Computed values

| crystal | symmetry | theory | volume [Å³/atom] |
|---|---|---|---|
| Rb2GeSb2 | Ibam, no. 72 | hybrid DFT (HSE06) | 40.8 |